Calculated properties

WZ AlAs, (10-10) surface, 10.5 Å thick by DFT-LDA -> computed smallest direct gap 1.563 eV; vs experiment: bulk AlAs (F-43m): smallest direct gap = 3.02 eV (300 K)